| Compound | Space group | Case | Method | Remark | Result |
|---|---|---|---|---|---|
| MgCd2ZnSe4 | I-4 | - | HSE | - | calculated band gap 2.16 eV |
| orthorhombic Sc₅Sb₂Te₂ | Cmce, orthorhombic | - | r2SCAN+rVV10 | - | net magnetization 0.00 Bohr magnetons per atom |
| CdP2 | Pna21 | - | r2SCAN+rVV10 | - | formation energy per atom -0.18 eV/atom |
| ZrIrAl | Amm2 | - | r²SCAN | 35% if the elements aren't told apart | surface area fraction of the dominant form on the equilibrium crystal shape 19 % |
| tetragonal Zr₂TaOs₅B₂ | P4/mbm, tetragonal | - | r²SCAN | - | area fraction of {001} facets in the Wulff shape 0.0 % |
| CaLa2Bi2 | P4/mbm | (201) surface | r2SCAN+rVV10 | - | WF 3.22 eV |
| Mg4CdTe5 | P3m1 | Sb on Te's site | the study of a defect (r2SCAN+rVV10, against HSE06's band edges, with one trapped carrier's self-interaction removed) | - | defect formation enthalpy at mid-gap EF under the growth conditions most favourable to the defect 0.78 eV |
| orthorhombic LiBa₃Ru₂O₉ | Cmcm, orthorhombic | - | r²SCAN | the magnetic order is undecided | net magnetization 0.00 Bohr magnetons per atom |
| monoclinic Al₂GeI₈ | C2/m, monoclinic | - | r2SCAN+rVV10 | - | hydrogenic donor binding energy 214.91 meV; orbit radius of a donor electron in the hydrogenic model 4.7 angstrom; static dielectric constant for point-charge screening 7.7 |
| hexagonal LaCu₂Ga₃ (202̄1) surface | P6/mmm, hexagonal | - | r²SCAN | - | WF 3.74 eV |
| orthorhombic Hg₂CdTe₂S | Cmc2₁, orthorhombic | Cdᵢ | r2SCAN+rVV10 | with one Hg atom pushed out of its site, with the framework broken | Eb of one added Cd atom -0.32 eV |
| Mg3HgS4 | P-43m | - | HSE | - | net magnetization 0.00 Bohr magnetons per atom |
| Zn15NbO16 | Cm | - | r²SCAN | - | calculated band gap 0.00 eV |
| tetragonal Ru₂WSi | P4/mmm, tetragonal | - | r²SCAN | - | G-modulus 159 GPa; Young's modulus 407 GPa |
| Ni7Ge4 | Imm2 | - | r²SCAN | - | net magnetization 0.00 Bohr magnetons per atom |
| rhombohedral ordered In₀.₅Al₀.₅O | R3̄m, rhombohedral | - | HSE | - | cell volume per atom 11.7 Å3/atom |